Calculations on Be2GeO4 (No. 14) with DFT (r2SCAN) yield a magnetization M of 0.00 Bohr magnetons per atom. With DFT (r2SCAN), we obtain for Zn12(NH2)12ClF11 (Cm) a magnetization M of 0.00 Bohr magnetons per atom. Calculations on ErCsO2 (No. 122) with DFT (r2SCAN) (remark: 4f moments left out) yield a magnetization M of 0.00 Bohr magnetons per atom. Calculations on SnZrN2 (No. 160) with hybrid DFT (HSE06) yield a magnetization M of 0.00 Bohr magnetons per atom. Calculations on Sn2In6Cd2AsP9 (No. 1) with r2SCAN+rVV10 yield a magnetization M of 0.00 Bohr magnetons per atom. Calculations on ZnHgSi2As3P (No. 7) with r2SCANh yield a magnetization M of 0.00 Bohr magnetons per atom. Calculations on NiLiAsO4 (No. 74) with r2SCAN+U yield a magnetization M of 0.00 Bohr magnetons per atom. Calculations on Be4B6O12S (R3c) with DFT (r2SCAN) yield a magnetization M of 0.00 Bohr magnetons per atom. Calculations on ZrSi2 (No. 137) with DFT (r2SCAN) yield a magnetization M of 0.00 Bohr magnetons per atom. With DFT (r2SCAN), we obtain for BeAl2C2 (R3m) a magnetization M of 0.00 Bohr magnetons per atom. With r2SCAN+rVV10, we obtain for MgNa2Te2 (No. 72) a magnetization M of 0.00 Bohr magnetons per atom. With DFT (r2SCAN), we obtain for parawollastonite (CaSiO3) (No. 14) a magnetization M of 0.00 Bohr magnetons per atom. With DFT (r2SCAN), we obtain for In4S3 (No. 62) a magnetization M of 0.00 Bohr magnetons per atom. Calculations on ilmenite-type TiSnO3 (R-3) with DFT (r2SCAN) yield a magnetization M of 0.00 Bohr magnetons per atom. With r2SCAN+rVV10, we obtain for ThB2C (No. 166) a magnetization M of 0.00 Bohr magnetons per atom. Calculations on MgIn3SnP5 (P21) with r2SCAN+rVV10 yield a magnetization M of 0.00 Bohr magnetons per atom.